Calculated properties

* Sn4PdRhBa2 [Amm2]: r²SCAN nearest neighbours (Rh–Sn) 2.74 Å, nearest neighbours (Pd–Sn) 2.78 Å, nearest neighbours (Ba–Rh) 3.45 Å, nearest neighbours (Ba–Pd) 3.47 Å